DFT results

Within r²SCAN, Ag2Au8Zn (space group C2/m) is found to have a bare conduction-electron plasma energy E_p of 7.63 eV, a lowest principal unscreened plasma frequency of 7.14 eV, a LSPR quality factor −ε′/ε″ (λ = 633 nm) of 5.0, a solar-weighted absorptance of an optically thick sample of 18 %, a luminous transmittance T_lum for a 10 nm thin film of 59 % and a hyperbolic bandwidth of 0.00 eV.
Within r²SCAN, Ca2Rh3ZnAs4 (space group P-4m2) is found to have a bare conduction-electron plasma energy E_p of 4.13 eV, a lowest principal unscreened plasma frequency of 2.58 eV, a lowest plasmon excitation energy of 17.19 eV, a LSPR quality factor −ε′/ε″ (λ = 633 nm) of 0.48, a solar-weighted absorptance of an optically thick sample of 43 % and a luminous transmittance T_lum for a 10 nm thin film of 44 %.
Within r²SCAN, Mg2Ru2SnGe (space group P4mm) is found to have a bare conduction-electron plasma energy E_p of 2.59 eV, a lowest principal unscreened plasma frequency of 1.07 eV, a lowest plasmon excitation energy of 17.66 eV, a LSPR quality factor −ε′/ε″ (λ = 633 nm) of 0.04, a solar-weighted absorptance of an optically thick sample of 49 % and a luminous transmittance T_lum for a 10 nm thin film of 28 %.
Hf4InSiC2 (space group P-6m2) was studied in r²SCAN, where its bare conduction-electron plasma energy E_p equals 3.97 eV, its lowest principal unscreened plasma frequency equals 3.02 eV, its lowest plasmon excitation energy equals 17.37 eV, its LSPR quality factor −ε′/ε″ (λ = 633 nm) equals 0.10, its solar-weighted absorptance of an optically thick sample equals 46 % and its luminous transmittance T_lum for a 10 nm thin film equals 29 %.
Mg5In2Si2 (space group Cmce) was studied in r²SCAN, where its bare conduction-electron plasma energy E_p equals 4.40 eV, its lowest principal unscreened plasma frequency equals 2.83 eV, its lowest plasmon excitation energy equals 12.77 eV, its LSPR quality factor −ε′/ε″ (λ = 633 nm) equals 0.41, its solar-weighted absorptance of an optically thick sample equals 31 % and its luminous transmittance T_lum for a 10 nm thin film equals 16 %.
NiCu3 (space group Pmmm) was studied in r²SCAN, where its bare conduction-electron plasma energy E_p equals 6.13 eV, its lowest principal unscreened plasma frequency equals 5.94 eV, its lowest plasmon excitation energy equals 10.85 eV, its LSPR quality factor −ε′/ε″ (λ = 633 nm) equals 0.54, its solar-weighted absorptance of an optically thick sample equals 31 % and its luminous transmittance T_lum for a 10 nm thin film equals 25 %.
PdCuAl2 (space group Fm-3m) was studied in r²SCAN, where its bare conduction-electron plasma energy E_p equals 7.66 eV, its lowest plasmon excitation energy equals 16.62 eV, its solar-weighted absorptance of an optically thick sample equals 34 %, its luminous transmittance T_lum for a 10 nm thin film equals 21 % and its interband ε_2 averaged over 800–2500 nm equals 2.4.
Within r²SCAN, Ag4InAl2 (space group P3m1) is found to have a bare conduction-electron plasma energy E_p of 6.46 eV, a lowest principal unscreened plasma frequency of 5.77 eV, a lowest plasmon excitation energy of 10.07 eV, a LSPR quality factor −ε′/ε″ (λ = 633 nm) of 0.76, a solar-weighted absorptance of an optically thick sample of 22 % and a luminous transmittance T_lum for a 10 nm thin film of 16 %.
Cr4RuRh (space group F-43m) was studied in r²SCAN, where its bare conduction-electron plasma energy E_p equals 4.50 eV, its lowest plasmon excitation energy equals 11.04 eV, its solar-weighted absorptance of an optically thick sample equals 32 %, its luminous transmittance T_lum for a 10 nm thin film equals 8 % and its interband ε_2 averaged over 800–2500 nm equals 65.
Within r²SCAN, SrLaMg2 (space group P4/mmm) is found to have a bare conduction-electron plasma energy E_p of 2.90 eV, a lowest principal unscreened plasma frequency of 1.99 eV, a lowest plasmon excitation energy of 9.78 eV, a LSPR quality factor −ε′/ε″ (λ = 633 nm) of 0.42, a solar-weighted absorptance of an optically thick sample of 40 % and a luminous transmittance T_lum for a 10 nm thin film of 35 %.
Within r²SCAN, HoPt2 (space group Fd-3m) is found to have a bare conduction-electron plasma energy E_p of 3.88 eV, a lowest plasmon excitation energy of 12.34 eV, a solar-weighted absorptance of an optically thick sample of 41 %, a luminous transmittance T_lum for a 10 nm thin film of 12 % and an interband ε_2 averaged over 800–2500 nm of 38.
Sc2AgAu2 (space group P4/mbm) was studied in r²SCAN, where its bare conduction-electron plasma energy E_p equals 4.11 eV, its lowest principal unscreened plasma frequency equals 3.76 eV, its lowest plasmon excitation energy equals 4.88 eV, its energy width of the transparent range above the plasmon equals 0.00 eV, its LSPR quality factor −ε′/ε″ (λ = 633 nm) equals 0.38 and its solar-weighted absorptance of an optically thick sample equals 40 %.
Within r²SCAN, Mg4HfPd5 (space group P4/mmm) is found to have a bare conduction-electron plasma energy E_p of 5.95 eV, a lowest principal unscreened plasma frequency of 5.87 eV, a lowest plasmon excitation energy of 13.02 eV, a LSPR quality factor −ε′/ε″ (λ = 633 nm) of 0.95, a solar-weighted absorptance of an optically thick sample of 28 % and a luminous transmittance T_lum for a 10 nm thin film of 43 %.
Within r²SCAN, LaRuGa (space group C2/m) is found to have a bare conduction-electron plasma energy E_p of 3.19 eV, a lowest principal unscreened plasma frequency of 2.46 eV, a lowest plasmon excitation energy of 13.99 eV, a solar-weighted absorptance of an optically thick sample of 46 %, a luminous transmittance T_lum for a 10 nm thin film of 24 % and a hyperbolic bandwidth of 0.00 eV.
Within r²SCAN, Ta12P7 (space group P-6) is found to have a bare conduction-electron plasma energy E_p of 1.65 eV, a lowest principal unscreened plasma frequency of 1.43 eV, a lowest plasmon excitation energy of 22.04 eV, a LSPR quality factor −ε′/ε″ (λ = 633 nm) of 0.00, a solar-weighted absorptance of an optically thick sample of 39 % and a luminous transmittance T_lum for a 10 nm thin film of 18 %.
Within r²SCAN, Ta2MoCr (space group P4/mmm) is found to have a bare conduction-electron plasma energy E_p of 6.07 eV, a lowest principal unscreened plasma frequency of 4.86 eV, a lowest plasmon excitation energy of 15.02 eV, a solar-weighted absorptance of an optically thick sample of 37 %, a luminous transmittance T_lum for a 10 nm thin film of 21 % and a hyperbolic bandwidth of 0.00 eV.